First-principles data

We ran HSE06 on Pt<sub>2</sub>Co<sub>3</sub>Cu<sub>3</sub> in C222, no. 21 (remark: doubtful: the cell isn't fully relaxed) and found that its electronic density of states near the Fermi level (within about 0.4 eV) is 0.281 states/eV per atom, its spin polarization near the Fermi level is -26.38 % and its max. atomic spin moment m<sub>s</sub> is 2.466 Bohr magnetons.

When Cu substituting for Ni in Mo4Ni3 in P6/mmm (16.7% Cu) is calculated with r²SCAN, the electronic density of states near the Fermi level (within about 0.4 eV) is 1.058 states/eV per atom.

We ran optB86b-vdW on a neutral Cu-on-Al antisite defect (CuAl) (next to 10 Al and 2 Cu) in CuAl<sub>7</sub> in Fm-3m, no. 225 (supercell of 64 atoms) and found that its electronic density of states near the Fermi level (within about 0.4 eV) is 0.381 states/eV per atom.

We ran optPBE-vdW on an As-for-N substitution (AsN) in Zr<sub>6</sub>N in C2/m, no. 12 (sublattice concentration 1/4) and found that its electronic density of states near the Fermi level (within about 0.4 eV) is 0.999 states/eV per atom.

We ran HSE03 on a neutral Pd interstitial in PdAgF4 in P21/c (24-atom cell) (remark: doubtful: the average over energy may be far from the value at the Fermi level itself, and can even change the other way) and found that its electronic density of states near the Fermi level (within about 0.4 eV) is 0.187 states/eV per atom.

We ran vdW-DF on MnPd<sub>6</sub>In in P4/mmm, no. 123 and found that its electronic density of states near the Fermi level (within about 0.4 eV) is 0.796 states/eV per atom, its spin polarization near the Fermi level is 0.87 % and its max. atomic spin moment m<sub>s</sub> is 4.021 Bohr magnetons.

When iron digermanide in I4/mcm, no. 140 is calculated with PBEsol, the electronic density of states near the Fermi level (within about 0.4 eV) is 0.561 states/eV per atom, the spin polarization near the Fermi level is -31.56 % and the max. atomic spin moment m<sub>s</sub> is 1.162 Bohr magnetons. When it is measured, the ordered moment is 1 μB (for Fe, 4.2 K, approximate).

When a W-for-Zr substitution (WZr) (site 3 of 5) in ScZr<sub>12</sub>Zn<sub>3</sub> in P4/mmm, no. 123 (sublattice concentration 1/24) is calculated with r²SCAN, the electronic density of states near the Fermi level (within about 0.4 eV) is 1.026 states/eV per atom.

When a Cd-for-In substitution (CdIn) (12-fold site) in CoIn<sub>4</sub> in R-3m, no. 166 (sublattice concentration 1/28) is calculated with HSE06, the electronic density of states near the Fermi level (within about 0.4 eV) is 0.336 states/eV per atom.

When TaSn<sub>3</sub>SSe<sub>7</sub> in Pm, no. 6 is calculated with optB88-vdW, the electronic density of states near the Fermi level (within about 0.4 eV) is 0.238 states/eV per atom.

We ran r²SCAN on Zr<sub>4</sub>NbCN<sub>4</sub> in R-3m, no. 166 and found that its electronic density of states near the Fermi level (within about 0.4 eV) is 0.314 states/eV per atom.

We ran PBEsol on a neutral Ni monovacancy (VNi) in NiCu<sub>6</sub>Zn in P4/mmm, no. 123 (supercell of 32 atoms) and found that its electronic density of states near the Fermi level (within about 0.4 eV) is 0.383 states/eV per atom.